transition-state theory on ωB97M-V//r2SCAN+rVV10 predicts that bis(2,4-dimethylpentadienyl)ruthenium adsorbed on methylated amorphous SiO2 (a model of SiOCH), with 2.8 Si-CH3 and 1.4 OH per nm² (1.45 nm² cell) (remark: not checked against measurements; one patch of a glass that a learned potential made; the slab may have a lower form) has an Arrhenius parameter Ea of molecular desorption at 250 °C of 0.95 eV, a common logarithm of k_des in s⁻¹ for the molecularly adsorbed species leaving intact at 150 °C of 6.7, a common logarithm of k_des in s⁻¹ for the molecularly adsorbed species leaving intact at 250 °C of 8.9, a common logarithm of k_des in s⁻¹ for the molecularly adsorbed species leaving intact at 350 °C of 10.4 and a common logarithm of k_des in s⁻¹ for the molecularly adsorbed species leaving intact at 450 °C of 11.4.